DFT results

* SiH2Cl2 adsorbate on the clean (100) surface of nickel, coverage 1.04 per nm², intact: r2SCAN+rVV10 (remark: this method missed its lab check; at best metastable, as a reacted form is lower in r2SCAN+rVV10) electronic adsorption energy ΔE_ads, exothermic negative -0.74 eV
* amorphous Ga-Zn oxide (Ga:Zn = 2:1), Zn atom (neighbours O at 1.94, 1.95 and 1.98 Å; nearest metal Ga at 3.01 Å; 1.77 Å from the defect) at an O vacancy (charge +1; the missing O was bonded to 2 Ga and 1 Zn; nearest metals Ga at 1.6 Å, Zn at 1.8 Å, Ga at 3.1 Å, Zn at 3.3 Å and Ga at 3.5 Å): HSE06 on r2SCAN geometries (remark: a learned potential made the glass; this form is never the stable one in HSE06) s-orbital spin population in the atom's PAW sphere 0.042 electrons, on-site p spin magnetisation within the PAW radius 0.035 electrons, d-orbital spin population in the atom's PAW sphere 0.003 electrons
* bare Ag(111), ordered monolayer of the carboxylic acid C7HF5O2 (R-COOH → RCOO* + ½ H2, R = pentafluorophenyl), 3.97 molecules per nm², 2 per cell: rev-vdW-DF2 average number of bonds between adsorbate and surface, N_b 3 per molecule, average distance from the adsorbate's O to the surface Ag atoms it is bonded to 2.36 Å
* the reaction Co(Me-amd)2* → Co(Me-amd)* + Me-amd* on Si-terminated CoSi2(111) precovered with 6.1 Co per nm², 1.49 nm² cell, Me-amd: N,N'-dimethylacetamidinate: optB88-vdW//rev-vdW-DF2 (remark: the same calculation in rev-vdW-DF2 missed its lab check on clean surfaces' barriers; the barrier may be too high, as the path starts above the reactants' lowest state; DFT didn't follow the whole path) activation energy (E_a) relative to the adsorbed reactant state 0.87 eV, E_TS − E(gas-phase reactant) -3.27 eV